Relaxed structures from a DFT study of these cases:
- Pt on Si's site with added H near the interface of Si3N4 on Si(001)
- Pt on Si's site near the interface of Si3N4 on Si(001)

They can include metastable forms and reference structures, such as a clean host or a free molecule. Learned potentials proposed many of the starting structures, and made any amorphous part.

A periodic cell (H19N72PtSi162, charge -2, net moment 1 μB), relaxed in r2SCAN:
254
Lattice="11.5491 0 0 0 11.5491 0 0.5542 0.4135 28.1478" pbc="T T T"
N 6.865 3.531 0.026
Si 6.566 8.95 0.04
N 11.401 5.029 0.089
N 6.56 10.638 0.119
H 0.121 5.984 0.29
N 4.041 3.93 0.461
N 4.16 0.227 0.568
Si 9.716 0.459 0.801
Si 9.923 4.559 0.98
Si 9.721 8.47 0.97
Si 2.483 3.46 1.144
Si 5.643 3.797 1.213
Si 2.552 11.521 1.235
Si 2.817 7.725 1.322
Si 5.648 11.415 1.41
Si 5.212 7.833 1.54
Si 9.967 2.369 2.223
Si 2.129 5.662 2.34
Si 9.771 6.391 2.376
Si 5.884 5.806 2.504
Si 9.633 10.204 2.483
Si 5.992 1.917 2.578
Si 2.168 9.638 2.572
Si 2.268 1.806 2.704
Si 5.713 9.678 2.923
Si 8.033 2.161 3.731
Si 0.19 6.052 3.698
Si 0.202 2.147 3.793
Si 7.869 6.047 3.768
Si 0.105 9.883 3.765
Si 3.967 5.768 3.888
Si 7.819 9.849 3.948
Si 4.145 1.928 4.059
Si 3.841 9.731 4.221
Si 0.184 4.109 5.115
Si 7.925 4.08 5.122
Si 0.177 7.922 5.135
Si 0.167 0.22 5.197
Si 7.889 0.265 5.229
Si 7.84 7.884 5.233
Si 4.045 3.925 5.307
Si 3.948 7.696 5.319
Si 4.004 0.118 5.497
Si 9.826 4.062 6.518
Si 9.806 7.849 6.519
Si 9.808 0.172 6.598
Si 2.062 4.028 6.574
Si 6.016 4.028 6.572
Si 2.025 7.84 6.621
Si 5.924 7.832 6.607
Si 2.013 0.197 6.697
Si 6.009 0.181 6.694
Si 9.808 2.148 7.91
Si 9.806 5.964 7.925
Si 9.804 9.74 7.921
Si 2.037 2.148 7.998
Si 5.972 2.141 7.992
Si 2.055 5.928 7.975
Si 5.961 5.927 7.975
Si 5.964 9.748 7.985
Si 2.071 9.76 7.986
Si 4.004 2.147 9.314
Si 7.914 2.143 9.318
Si 11.674 2.147 9.349
Si 4.005 5.939 9.317
Si 7.891 5.945 9.314
Si 11.696 5.938 9.332
Si 7.899 9.709 9.319
Si 11.698 9.721 9.333
Si 4.017 9.78 9.334
Si 4.013 0.19 10.636
Si 7.914 11.697 10.566
Si 11.69 11.696 10.592
Si 3.991 4.049 10.719
Si 7.874 4.064 10.714
Si 11.703 4.07 10.729
Si 4.013 7.841 10.719
Si 7.865 7.812 10.752
Si 11.73 7.814 10.758
Si 2.038 0.23 11.942
Si 6.012 0.228 11.9
Si 9.796 11.663 11.959
Si 5.923 4.041 12.068
Si 2.078 4.058 12.105
Si 9.792 4.06 12.088
Si 5.912 7.819 12.131
Si 9.795 7.776 12.117
Si 2.121 7.834 12.152
H 4.037 1.349 13.316
Si 9.808 2.048 13.265
Si 5.955 2.081 13.331
Si 2.087 9.887 13.334
Si 5.964 9.887 13.283
Si 2.071 2.097 13.363
Si 9.796 9.756 13.359
Si 2.154 5.908 13.609
Si 5.86 5.88 13.571
Si 9.8 5.905 13.6
Si 7.891 2.009 14.519
Si 11.694 2.022 14.58
Si 4.048 10.118 14.611
Pt 4.024 2.273 14.664
Si 7.859 9.746 14.679
Si 11.715 9.788 14.715
Si 7.801 5.829 14.921
Si 11.769 5.912 14.988
Si 4.023 5.869 15.147
Si 4.121 8.246 15.937
Si 7.842 11.725 15.933
Si 11.658 11.735 16.023
Si 4.026 0.429 16.112
Si 7.847 3.724 16.077
Si 11.74 3.777 16.1
Si 7.763 7.861 16.14
Si 11.85 7.977 16.241
Si 3.989 3.668 16.554
H 9.611 9.783 17.149
Si 9.688 0.682 17.278
Si 9.799 3.165 17.27
Si 9.741 8.291 17.296
Si 2.028 0.256 17.395
Si 2.38 8.695 17.389
Si 5.999 11.707 17.388
Si 5.894 8.544 17.453
Si 6.133 3.229 17.644
Si 1.85 3.317 17.743
N 6.077 10.133 18.191
N 2.119 10.254 18.265
N 6.297 1.547 18.469
N 1.616 1.639 18.498
N 2.781 7.453 18.561
H 6.361 6.637 18.738
N 5.667 7.383 18.74
N 9.814 4.003 18.88
H 11.588 7.196 18.919
H 6.838 10.095 18.88
N 6.667 4.348 18.956
N 1.341 4.54 18.958
Si 4.192 6.848 19.406
Si 9.93 11.161 19.391
N 4.031 5.122 19.468
Si 1.365 7.348 19.544
N 11.135 9.893 19.45
Si 9.831 8.712 19.604
Si 8.237 4.072 19.668
Si 11.34 4.252 19.756
Si 1.251 10.157 19.784
Si 0.776 1.368 20.043
N 8.753 10.073 20.12
Si 6.429 1.692 20.205
Si 5.389 4.314 20.185
N 10.664 0.859 20.255
Si 2.478 4.911 20.264
H 10.044 1.649 20.397
N 7.836 2.623 20.624
N 1.637 8.748 20.565
N 5.121 2.717 20.707
N 0.5 2.923 20.661
N 1.756 6.35 20.83
N 1.591 11.54 20.817
H 4.004 10.24 20.877
N 9.312 7.764 20.994
H 6.147 8.685 21.019
N 8.403 5.053 21.094
N 4.172 7.192 21.196
N 10.964 5.072 21.279
N 6.003 0.569 21.509
Si 2.592 7.739 21.531
H 6.523 5.804 21.612
Si 8.361 9.219 21.589
N 5.793 5.105 21.681
Si 9.606 6.15 21.68
N 6.632 9.222 21.738
N 3.09 4.386 21.822
N 3.997 10.4 21.887
Si 11.255 3.49 22.041
Si 8.305 3.593 21.992
Si 4.897 1.804 22.148
Si 4.293 5.713 22.206
Si 2.658 11.48 22.22
Si 5.711 10.579 22.281
N 3.182 1.58 22.368
N 9.791 2.785 22.392
H 11.602 8.736 22.442
Si 2.511 3.112 22.83
H 11.031 11.578 22.797
N 11.319 7.982 23.057
N 2.423 8.084 23.122
N 0.827 3.043 23.219
N 8.97 9.543 23.232
N 9.297 6.42 23.422
N 7.995 3.81 23.713
N 5.449 2.037 23.816
Si 9.825 8.089 23.824
N 2.109 10.845 23.81
N 10.9 11.527 23.808
N 8.23 0.946 23.86
Si 9.11 2.419 23.904
N 4.223 5.951 23.919
Si 1.115 7.438 23.934
N 6.06 10.825 24
N 1.362 5.795 24.098
H 4.444 7.927 24.236
Si 9.236 11.081 24.172
Si 2.678 9.255 24.317
Si 6.594 0.884 24.438
N 3.085 3.53 24.376
H 0.595 5.279 24.516
Si 8.398 5.328 24.475
Si 2.831 5.205 24.742
N 4.311 8.822 24.698
Si 11.988 2.744 24.837
Si 0.807 11.541 24.769
N 7.047 6.3 24.888
Si 5.498 5.64 25.015
N 10.281 2.508 25.077
Si 4.471 2.797 25.063
N 1.416 8.437 25.333
Si 5.567 9.773 25.281
N 1.297 1.487 25.533
N 10.106 8.397 25.553
N 5.244 4.138 25.791
N 11.95 4.083 25.903
N 8.818 10.837 25.853
N 9.12 4.887 26.012
N 11.892 10.717 26.145
N 6.584 1.009 26.186
N 3.931 1.731 26.31
Si 10.31 3.723 26.25
N 6.991 8.839 26.279
Si 11.67 9.039 26.26
Si 6.774 7.075 26.443
Si 8.827 9.224 26.351
N 2.818 5.338 26.487
N 4.759 10.58 26.519
N 5.199 6.518 26.572
Si 2.312 1.717 26.936
Si 5.044 0.635 26.996
H 4.048 10.037 26.991
Si 8.008 11.937 27.027
Si 4.447 5.061 27.069
Si 1.421 4.575 27.158
H 10.263 3.258 27.634
Si 8.589 5.084 27.68
N 7.797 6.584 27.688
Si 12.002 11.079 27.823
N 9.039 1.328 27.898
N 2.062 3.18 27.934
H 2.99 8.323 28.039
N 11.608 9.25 28.027
N 2.044 11.883 27.99
H 7.76 2.977 28.12
H 8.389 7.313 28.075
N 8.848 9.002 28.062

A periodic cell (H19N72PtSi162, charge -3), relaxed in r2SCAN:
254
Lattice="11.5491 0 0 0 11.5491 0 0.5542 0.4135 28.1478" pbc="T T T"
N 6.868 3.545 0.017
Si 6.574 8.963 0.045
N 11.407 5.042 0.072
N 6.569 10.65 0.119
H 0.135 5.993 0.283
N 4.046 3.941 0.447
N 4.167 0.235 0.566
Si 9.722 0.471 0.79
Si 9.935 4.574 0.979
Si 9.729 8.476 0.969
Si 2.489 3.476 1.135
Si 5.646 3.812 1.204
Si 2.559 11.534 1.236
Si 2.825 7.75 1.314
Si 5.656 11.431 1.409
Si 5.217 7.852 1.54
Si 9.977 2.386 2.21
Si 2.138 5.684 2.324
Si 9.781 6.408 2.367
Si 5.889 5.824 2.492
Si 9.639 10.223 2.469
Si 5.998 1.937 2.568
Si 2.175 9.657 2.571
Si 2.277 1.826 2.695
Si 5.723 9.697 2.924
Si 8.04 2.191 3.711
Si 0.204 6.08 3.68
Si 0.213 2.179 3.774
Si 7.876 6.07 3.75
Si 0.109 9.913 3.755
Si 3.973 5.795 3.875
Si 7.833 9.874 3.94
Si 4.153 1.957 4.048
Si 3.849 9.757 4.218
Si 0.197 4.141 5.095
Si 7.935 4.108 5.104
Si 0.184 7.947 5.118
Si 0.176 0.259 5.178
Si 7.897 0.302 5.207
Si 7.856 7.903 5.217
Si 4.054 3.956 5.295
Si 3.957 7.721 5.314
Si 4.013 0.15 5.487
Si 9.839 4.104 6.493
Si 9.82 7.87 6.504
Si 9.816 0.228 6.571
Si 2.07 4.063 6.559
Si 6.029 4.063 6.554
Si 2.025 7.87 6.605
Si 5.942 7.859 6.589
Si 2.018 0.235 6.679
Si 6.022 0.219 6.675
Si 9.819 2.206 7.892
Si 9.823 5.987 7.919
Si 9.815 9.791 7.86
Si 2.046 2.187 7.982
Si 5.984 2.179 7.974
Si 2.059 5.961 7.963
Si 5.978 5.96 7.961
Si 2.071 9.796 7.957
Si 5.984 9.783 7.955
Si 4.016 2.189 9.294
Si 7.926 2.203 9.302
Si 11.684 2.205 9.335
Si 4.016 5.984 9.291
Si 7.905 5.98 9.308
Si 11.71 5.971 9.338
Si 4.027 9.814 9.285
Si 7.935 9.764 9.267
Si 11.683 9.775 9.284
Si 7.94 0.197 10.52
Si 11.683 0.194 10.55
Si 4.024 0.214 10.584
Si 4.007 4.097 10.694
Si 7.872 4.108 10.734
Si 4.024 7.893 10.683
Si 7.894 7.882 10.699
Si 11.726 7.885 10.713
Si 11.739 4.105 10.758
Si 6.03 0.267 11.822
Si 2.039 0.262 11.863
Si 9.804 11.709 11.942
Si 2.131 4.111 12.129
Si 5.912 4.108 12.077
Si 9.805 4.075 12.094
Si 9.805 7.807 12.092
Si 2.111 7.92 12.089
Si 5.95 7.909 12.058
Si 5.948 9.962 13.239
Si 2.199 2.082 13.307
Si 5.849 2.086 13.26
Si 9.81 2.068 13.3
Si 9.802 9.789 13.33
Si 2.125 9.964 13.297
Si 5.839 6.03 13.509
Si 9.814 5.924 13.591
Si 2.208 6.053 13.558
Si 7.818 2.007 14.475
Si 11.776 2.025 14.534
Si 4.059 10.674 14.504
Si 7.85 9.769 14.634
Pt 4.043 1.603 14.671
Si 11.738 9.802 14.666
Si 7.778 5.85 14.873
Si 11.818 5.928 14.951
Si 4.047 6.31 15.081
H 4.033 3.317 15.356
Si 4.126 8.688 15.829
Si 7.827 11.724 15.92
Si 7.845 3.716 16.045
Si 11.677 11.731 15.985
Si 11.777 3.769 16.08
Si 7.759 7.874 16.091
Si 11.855 7.986 16.202
Si 4.037 0.506 16.735
Si 4.01 2.851 16.919
Si 9.809 3.152 17.244
H 9.614 9.788 17.168
Si 9.705 0.671 17.257
Si 9.735 8.29 17.266
Si 5.9 8.547 17.417
Si 2.369 8.701 17.367
Si 1.915 11.724 17.517
Si 6.143 11.605 17.564
Si 6.261 3.048 17.701
Si 1.768 3.143 17.797
N 6.223 10.03 18.306
N 2.01 10.175 18.337
H 6.27 6.504 18.501
N 2.772 7.431 18.519
N 6.581 1.437 18.584
N 1.39 1.53 18.577
N 5.637 7.294 18.617
N 9.809 3.97 18.882
H 11.593 7.148 18.881
N 6.687 4.265 18.957
N 1.345 4.429 18.969
H 7.011 9.93 18.957
Si 4.181 6.792 19.334
N 4.036 5.058 19.429
Si 9.865 11.149 19.419
Si 1.366 7.31 19.511
N 11.067 9.881 19.518
Si 9.779 8.691 19.589
Si 8.252 4.041 19.701
Si 11.328 4.205 19.768
Si 1.179 10.1 19.847
Si 0.64 1.299 20.14
N 8.674 10.038 20.102
Si 5.387 4.248 20.156
Si 2.493 4.851 20.234
Si 6.509 1.645 20.29
N 10.536 0.796 20.404
H 9.922 1.588 20.568
N 1.592 8.679 20.584
N 5.136 2.647 20.689
N 7.855 2.631 20.72
N 0.433 2.877 20.704
N 1.773 6.294 20.782
H 4.002 10.212 20.885
N 1.513 11.485 20.888
N 9.297 7.757 21.002
N 8.402 5.063 21.106
N 4.176 7.15 21.148
H 6.114 8.632 21.079
N 10.967 5.074 21.275
Si 2.591 7.681 21.51
N 6.027 0.534 21.564
N 5.796 5.054 21.647
H 6.524 5.752 21.554
Si 8.339 9.198 21.595
Si 9.611 6.153 21.682
N 3.1 4.345 21.804
N 6.613 9.177 21.783
N 3.99 10.388 21.892
Si 8.293 3.634 22.049
Si 11.247 3.513 22.075
Si 4.889 1.769 22.151
Si 4.305 5.679 22.173
Si 2.641 11.452 22.233
Si 5.704 10.547 22.31
N 3.173 1.552 22.369
H 11.607 8.695 22.395
N 9.784 2.847 22.461
Si 2.51 3.09 22.83
H 11.032 11.574 22.798
N 11.324 7.978 23.053
N 2.438 8.055 23.107
N 0.828 3.041 23.235
N 8.972 9.546 23.229
N 9.306 6.42 23.428
N 5.445 2.026 23.815
N 7.966 3.825 23.765
Si 9.831 8.093 23.819
N 2.116 10.823 23.826
N 10.905 11.528 23.811
N 8.23 0.951 23.868
Si 9.094 2.433 23.947
N 4.242 5.933 23.891
Si 1.12 7.423 23.92
N 6.058 10.811 24.02
N 1.371 5.78 24.078
H 4.46 7.918 24.233
Si 9.241 11.085 24.171
Si 2.683 9.228 24.309
Si 6.591 0.875 24.437
N 3.095 3.521 24.368
H 0.612 5.262 24.51
Si 8.408 5.344 24.497
Si 2.844 5.196 24.721
N 4.315 8.809 24.701
Si 11.979 2.734 24.848
Si 0.814 11.532 24.772
N 7.056 6.315 24.895
Si 5.51 5.64 25.003
N 10.273 2.5 25.116
Si 4.479 2.795 25.061
N 1.418 8.417 25.324
Si 5.565 9.762 25.299
N 1.302 1.481 25.534
N 10.11 8.399 25.55
N 5.251 4.141 25.782
N 11.954 4.085 25.899
N 8.823 10.84 25.852
N 9.14 4.908 26.027
N 11.905 10.707 26.145
N 6.584 1.009 26.184
N 3.936 1.731 26.308
Si 10.319 3.734 26.268
N 6.991 8.845 26.285
Si 11.679 9.03 26.258
Si 8.832 9.228 26.35
Si 6.772 7.083 26.448
N 2.825 5.34 26.466
N 4.754 10.576 26.529
N 5.197 6.523 26.559
Si 2.317 1.72 26.934
Si 5.046 0.635 26.997
H 4.042 10.041 27.008
Si 8.014 11.944 27.024
Si 1.429 4.583 27.147
Si 4.449 5.066 27.056
H 10.283 3.282 27.656
Si 8.597 5.1 27.691
N 7.794 6.594 27.693
Si 12.009 11.079 27.822
N 9.046 1.342 27.886
N 2.068 3.189 27.924
H 3.002 8.356 28.03
N 11.617 9.246 28.025
N 2.05 11.888 27.989
H 7.763 2.991 28.113
H 8.38 7.326 28.083
N 8.854 9.008 28.059

A periodic cell (H19N72PtSi162, charge +1), relaxed in HSE06:
254
Lattice="11.5491 0 0 0 11.5491 0 0.5542 0.4135 28.1478" pbc="T T T"
N 6.869 3.524 0.034
Si 6.556 8.939 0.032
N 11.411 5.004 0.116
N 6.544 10.626 0.12
H 0.087 5.98 0.259
N 4.046 3.933 0.469
N 4.153 0.216 0.576
Si 9.707 0.445 0.801
Si 9.923 4.543 0.981
Si 9.715 8.466 0.961
Si 2.492 3.452 1.146
Si 5.647 3.79 1.213
Si 2.547 11.51 1.237
Si 2.828 7.709 1.347
Si 5.64 11.4 1.411
Si 5.22 7.82 1.556
Si 9.967 2.354 2.216
Si 2.135 5.643 2.344
Si 9.777 6.38 2.371
Si 5.895 5.793 2.511
Si 9.637 10.193 2.485
Si 5.995 1.903 2.574
Si 2.174 9.625 2.582
Si 2.274 1.793 2.706
Si 5.723 9.665 2.934
Si 8.041 2.141 3.723
Si 0.193 6.033 3.692
Si 0.204 2.129 3.784
Si 7.886 6.032 3.77
Si 0.106 9.861 3.767
Si 3.975 5.752 3.885
Si 7.835 9.828 3.956
Si 4.153 1.912 4.056
Si 3.848 9.717 4.225
Si 0.19 4.089 5.105
Si 7.94 4.059 5.114
Si 0.18 7.897 5.134
Si 0.172 0.204 5.189
Si 7.904 0.252 5.224
Si 7.868 7.863 5.242
Si 4.057 3.908 5.299
Si 3.96 7.676 5.314
Si 4.014 0.105 5.496
Si 9.841 4.034 6.514
Si 9.82 0.154 6.598
Si 2.071 4.008 6.556
Si 6.033 4.01 6.555
Si 2.03 7.817 6.607
Si 5.944 7.812 6.592
Si 9.83 7.819 6.551
Si 2.018 0.179 6.684
Si 6.025 0.163 6.681
Si 9.826 2.128 7.912
Si 9.826 5.91 7.95
Si 9.828 9.733 7.935
Si 2.05 2.131 7.978
Si 5.992 2.126 7.972
Si 2.066 5.904 7.956
Si 5.982 5.907 7.955
Si 2.075 9.739 7.962
Si 5.989 9.728 7.962
Si 4.021 2.128 9.281
Si 7.924 2.123 9.31
Si 11.702 2.127 9.347
Si 0.186 5.9 9.349
Si 4.022 5.932 9.277
Si 7.893 5.91 9.322
Si 4.03 9.733 9.28
Si 7.912 9.687 9.313
Si 11.731 9.715 9.347
Si 4.045 11.694 10.555
Si 7.948 11.681 10.551
Si 11.73 11.704 10.618
Si 4.021 4.043 10.666
Si 7.887 4.023 10.728
Si 4.022 7.818 10.691
Si 7.879 7.785 10.74
Si 11.731 7.794 10.746
Si 11.728 4.018 10.759
Si 6.008 11.665 11.834
Si 2.146 11.712 11.928
Si 9.82 11.647 11.965
Si 5.905 4.016 12.066
Si 2.161 4.073 12.109
Si 9.806 4.054 12.103
Si 2.125 7.815 12.111
Si 5.918 7.775 12.097
Si 9.801 7.762 12.107
Si 5.863 1.954 13.234
Si 9.812 2.039 13.26
Si 2.184 2.05 13.318
Si 2.078 9.839 13.323
Si 5.996 9.822 13.261
Si 9.806 9.738 13.351
Si 2.121 5.931 13.6
Si 5.873 5.865 13.567
Si 9.793 5.905 13.6
Si 7.832 1.99 14.52
Si 4.061 10.074 14.535
Si 11.76 2.023 14.595
Si 7.873 9.716 14.674
Si 11.714 9.78 14.712
Pt 4.115 2.378 14.751
Si 7.8 5.835 14.929
Si 11.75 5.929 14.993
Si 3.996 5.961 15.098
H 2.864 3.022 15.65
Si 7.884 11.703 15.911
Si 4.019 0.398 16.031
Si 4.106 8.271 15.962
Si 11.642 11.732 16.013
Si 7.845 3.722 16.063
Si 11.707 3.797 16.1
Si 7.772 7.862 16.157
Si 11.835 7.99 16.249
Si 3.871 3.92 16.764
H 9.61 9.81 17.116
Si 9.695 0.68 17.287
Si 9.779 3.149 17.287
Si 9.742 8.322 17.313
Si 1.986 0.291 17.388
Si 5.89 8.544 17.447
Si 2.348 8.708 17.393
Si 6.057 11.731 17.355
Si 6.178 3.199 17.656
Si 1.745 3.359 17.805
N 6.02 10.162 18.132
N 2.124 10.292 18.231
N 6.269 1.556 18.45
N 1.603 1.673 18.484
N 2.76 7.452 18.535
N 5.627 7.406 18.728
N 9.781 4.003 18.868
N 6.627 4.332 18.94
H 6.392 6.757 18.872
H 11.579 7.23 18.896
H 6.663 10.131 18.927
N 1.28 4.576 18.979
N 3.992 5.11 19.417
Si 4.162 6.85 19.407
N 11.148 9.896 19.421
Si 9.94 11.154 19.401
Si 1.352 7.366 19.54
Si 9.835 8.722 19.622
Si 8.207 4.076 19.675
Si 11.291 4.261 19.783
Si 1.26 10.18 19.776
Si 0.774 1.381 20.06
N 8.771 10.081 20.125
N 10.671 0.873 20.222
Si 6.406 1.7 20.226
Si 5.344 4.303 20.187
Si 2.442 4.93 20.281
H 10.048 1.638 20.453
N 1.662 8.768 20.531
N 7.812 2.634 20.613
N 5.088 2.706 20.695
N 0.486 2.937 20.662
N 1.731 6.373 20.827
N 1.602 11.557 20.799
H 4.006 10.282 20.878
N 9.297 7.769 20.985
N 8.382 5.057 21.085
H 6.122 8.657 21.073
N 4.151 7.178 21.177
N 10.932 5.072 21.288
N 5.989 0.575 21.506
Si 2.583 7.756 21.53
H 6.521 5.773 21.597
Si 8.358 9.227 21.602
N 5.763 5.108 21.651
Si 9.584 6.162 21.695
N 6.631 9.247 21.726
N 3.081 4.392 21.807
N 3.992 10.415 21.889
Si 8.301 3.595 21.995
Si 11.24 3.49 22.057
Si 4.88 1.8 22.163
Si 4.276 5.713 22.214
Si 2.653 11.487 22.235
Si 5.704 10.586 22.3
N 3.167 1.589 22.362
N 9.777 2.766 22.371
H 11.594 8.761 22.499
Si 2.501 3.119 22.835
H 11.018 11.579 22.812
N 11.306 7.96 23.047
N 2.409 8.093 23.115
N 0.82 3.053 23.219
N 8.974 9.548 23.227
N 9.272 6.43 23.42
N 8.001 3.814 23.702
N 5.438 2.031 23.817
Si 9.817 8.091 23.829
N 2.089 10.851 23.801
N 10.886 11.536 23.819
N 8.222 0.948 23.868
Si 9.107 2.415 23.904
N 4.218 5.95 23.917
Si 1.107 7.433 23.936
N 6.057 10.824 24.006
N 1.366 5.794 24.106
Si 9.227 11.084 24.186
H 4.42 7.929 24.256
Si 2.661 9.263 24.318
N 3.082 3.53 24.373
Si 6.588 0.882 24.452
Si 8.389 5.33 24.483
H 0.609 5.283 24.551
N 4.295 8.837 24.691
Si 11.992 2.752 24.845
Si 2.831 5.202 24.756
Si 0.795 11.55 24.777
N 7.037 6.293 24.894
Si 5.488 5.639 25.024
N 10.284 2.53 25.063
Si 4.462 2.79 25.072
N 1.399 8.447 25.319
Si 5.559 9.771 25.291
N 1.295 1.49 25.537
N 10.095 8.405 25.549
N 5.228 4.137 25.789
N 11.951 4.088 25.91
N 8.8 10.833 25.857
N 9.117 4.894 26.011
N 11.886 10.722 26.147
N 6.574 1.005 26.193
N 3.925 1.722 26.315
Si 10.308 3.732 26.251
N 6.98 8.834 26.285
Si 11.657 9.047 26.255
Si 6.766 7.068 26.449
Si 8.816 9.223 26.354
N 2.815 5.332 26.496
N 4.753 10.573 26.528
N 5.189 6.513 26.57
Si 2.309 1.711 26.945
Si 5.038 0.627 27.005
H 4.035 10.034 26.99
Si 7.996 11.93 27.037
Si 4.442 5.055 27.075
Si 1.423 4.564 27.171
H 10.241 3.241 27.629
Si 8.583 5.081 27.681
N 7.785 6.579 27.698
Si 11.994 11.073 27.826
N 9.028 1.312 27.911
N 2.069 3.173 27.944
N 11.597 9.251 28.02
N 2.032 11.879 28
H 7.765 2.972 28.125
H 8.382 7.31 28.071
H 3.001 8.304 28.065
N 8.839 8.993 28.061
